Simulation summary

crystal & case & functional & remark & result \\
\hline
rearranged form of amorphous Si3N4 with F and NH & recoil ejection of H from the surface, kick along the outward normal to the H atom, which has 1 H-N bond to the surface and is outermost, 1.16 nm² cell at 0 K & r²SCAN molecular dynamics & not checked against measurements; a learned potential made the glass & estimated asymptotic outward kinetic energy of H for an initial recoil energy of 5.804 eV 0.25 eV; estimated asymptotic outward kinetic energy of H for an initial recoil energy of 7.373 eV 1.94 eV \\
gaseous SeHF⁺ & doublet, cation of: fluorohydridoselenium & ωB97X-D3(BJ) & - & net atomic charge of selenium in the Hirshfeld scheme 0.85 e; net atomic charge of hydrogen in the Hirshfeld scheme 0.15 e; net atomic charge of fluorine in the Hirshfeld scheme 0.00 e; Hirshfeld atomic spin population of selenium 0.86; Hirshfeld atomic spin population of hydrogen 0.02; Hirshfeld atomic spin population of fluorine 0.12 \\
anti-aligned PtSe2-on-HfSe2 bilayer in the AbC BaC registry & stacking sequence read from the bottom up, capital letters denote anions, lattice-matched by strain & optB86b-vdW & not checked against measurements & VBM relative to the vacuum level above -5.760 eV; conduction-band minimum (CBM) measured from the upper-surface vacuum level -5.342 eV \\
HfCl4 adsorbed on Cu(100), with half a layer of Cl in fourfold hollows (c(2×2)) & 0.99 intact molecules per nm² & rev-vdW-DF2 & not checked against measurements & binding energy to the surface (negative if bound) -0.38 eV \\
step in which adsorbed CCHCH2CCCH2CH2CHO and adsorbed O react to give adsorbed CCHCH2CCCH2CH2CO and adsorbed OH on Ir(211) & - & harmonic transition-state theory on rev-vdW-DF2 & this method missed its lab check on barriers & log10(k_f/s⁻¹) at 200 °C, per site at unit coverages -3.9; log10(k_f/s⁻¹) at 300 °C, per site at unit coverages -0.9; log10(k_f/s⁻¹) at 400 °C, per site at unit coverages 1.2; log10(k_rev/s⁻¹) at 300 °C, per site at unit coverages -3.7 \\
clean Pt(111) & reaction RuO4 → RuO3* + O*, cell footprint 1.07 nm², gas pressure set to 10 Pa & transition-state theory on rev-vdW-DF2//r²SCAN+rVV10 & this method missed its lab check on sticking probabilities; a structure isn't fully relaxed; its electronic state is in doubt & Arrhenius parameter E_a for the rate constant from the adsorbed state at 250 °C 0.63 eV; lg(k/s⁻¹) for the reaction starting from the adsorbed state, 250 °C 6.3; log10 k_r (reverse reaction, k_r in s⁻¹) at 250 °C 8.0; log10 of the forward rate per site in s⁻¹ at 250 °C, ignoring the reverse reaction 4.2 \\
c-BP & As_B, charge state q = 0 & PBEsol (partly with r²SCAN force constants) + T-matrix and Boltzmann transport & the same calculation in r2SCAN missed its lab check; rough, as its electronic state depends on the k-points & κ_L at 300 K with 1 × 10¹⁷ defects/cm³ 489 W/m-K; κ_ph (T = 300 K, n_def = 1 × 10¹⁸ cm⁻³) 455 W/m-K; κ_lat(300 K) at a defect concentration of 1×10¹⁹ cm⁻³ 330 W/m-K; κ_L at 300 K with 1 × 10²⁰ defects/cm³ 139 W/m-K \\
CHCHCHCCH adsorbed on Si-terminated TaSi2(10-12) & - & RPBE//rev-vdW-DF2 & the same calculation in rev-vdW-DF2 missed its lab check & formation energy ΔE_f with respect to gaseous CH4 and H2 6.83 eV \\
gas-phase ion-pair formation e⁻ + GaH3(OMe2) → GaH2(OMe2)⁺ + H⁻ + e⁻ & - & ωB97M-V//ωB97X-D3(BJ) & not checked against measurements & thermochemical onset at 0 K 8.19 eV \\
amorphous phase of In-Ga-Zn-O with 4:1:1 cation stoichiometry & O atom (bonded to 4 In; 3.33 Å from the defect) at an O vacancy (charge +2; the missing O was bonded to 4 In; nearest metals In at 2.2 Å, In at 2.2 Å, In at 2.7 Å, In at 3.4 Å and In at 3.7 Å) & HSE06 on r²SCAN geometries & such values missed their lab check; a learned potential made the glass; includes a lasting rearrangement of the glass & NQCC C_Q for ¹⁷O -2.41 MHz \\
O vacancy in the near-interface region of SiO2 on polar-face 4H-SiC & amorphous SiO2 on 4H-SiC(000-1) (C face), interface no. 2, 1.7 Å from the interface into the SiO2, site with 2 Si nearest neighbours & HSE06 & one site in one model; a metastable level; this method missed its lab check; includes rebonding & vertical (+2 → +1) level relative to the valence band maximum of 4H-SiC 2.30 eV; energy gained by relaxing the defect in charge state +1 from the geometry of charge state +2 1.48 eV; vertical (+1 → +2) level relative to the valence band maximum of 4H-SiC 0.01 eV; energy gained by relaxing the defect in charge state +2 from the geometry of charge state +1 0.81 eV; total mass-weighted displacement, +2/+1 3.3 amu^½ Å \\
gas-phase reaction SiH3(OSiMe3) → SiH2 + SiMe3(OH) & - & PBE0-D3(BJ) & not checked against measurements; the saddle lies below the separated products & one-step enthalpic barrier at 298 K 319.0 kJ/mol; one-step activation entropy at 298 K and 1 bar -2 J/(mol K) \\
4H-SiC & N_i–N_i complex, 4H polytype, charge +1, spin 1/2, about C1 symmetry, nucleus: C with 2 N at 1.39 to 1.43 Å and 3 Si at 1.90 to 2.24 Å, 1.43 Å from the atom with the most spin & r²SCAN on HSE06 geometries & this charge is never the stable one; in a test radical the isotropic part was over 25% off the all-electron value & ¹³C isotropic hyperfine parameter a_iso -3.12 MHz; ¹³C anisotropic hyperfine parameter b (A∥ = a + 2b) 19.5 MHz \\
4H-SiC (P63mc) with Te on 0.781% of the Si sites (3.8×10²⁰ cm⁻³) & periodic array of neutral dopants, site beside 4 C (hexagonal), at the undoped r2SCAN lattice, site symmetry 3m, no spin-orbit coupling & TASK on r²SCAN geometries & not checked against measurements & calculated E_C − E_V of the undoped host 2.955 eV \\
gas-phase dissociative electron attachment e⁻ + SiMeF3 → SiMeF2 + F⁻ & - & PBE0-D3(BJ)//ωB97X-D3(BJ) & not checked against measurements & thermochemical onset at 0 K 3.56 eV \\
non-resonant production of the fragment ion pair Ag⁻ + NH3⁺ by electron impact on gaseous Ag(NH3) & - & ωB97M-V//ωB97X-D3(BJ) & not checked against measurements & thermochemical onset at 0 K 9.27 eV \\